First-principles data

Compound	Symmetry	Case	Method	Calculated band gap [eV]
HfAs	Cmcm	(110) surface, 10.0 Å film	DFT (r2SCAN)	0.00